As measured, CdGdCsSe3 (Cmcm) has a band gap of 2.54 eV (single crystal, (001) face). At the DD-r2SCANH level, CdGdCsSe3 [Cmcm, No. 63] shows a computed largest gap near E_F of 3.559 eV, a computed gap between the highest occupied and lowest unoccupied levels of 3.559 eV and a largest on-site spin moment of 6.816 μ_B.
According to revTPSS, the (11-20) facet of SnCdCl6 [R-3, No. 148] (9.4 Å slab) has a valence band maximum below the vacuum level of 7.65 eV.